DFT results

| formula | symmetry | functional | net magnetic moment μ [Bohr magnetons per atom] |
|---|---|---|---|
| RaTcO3 | P63/mmc | r2SCAN | 0.00 |
| K4CeAc3S8 | R-3m | r2SCAN+rVV10 | 0.06 |
| Cs2F6Pu | No. 164 | r2SCAN+U | 0.44 |
| Ca2CuIrO6 | No. 14 | r2SCAN | 0.00 |